DFT results

crystal  space group  case  functional  valence band maximum below the vacuum level [eV]
Ga2Al3P2As3  Imm2  (100) surface, 8.0 Å film  PBE+D3(BJ)  5.4
ordered W₀.₅Mo₀.₅Se₂  C2/m  two-dimensional (2D) nanosheet, 2 monolayers  rSCAN  5.3
Al3PAs2  P3m1  (11-20) surface, 7.9 Å film  r²SCAN+D3(BJ)  5.8
MgTe  P63mc  (10-10) surface, 8.0 Å film  GGA-PBE  5.6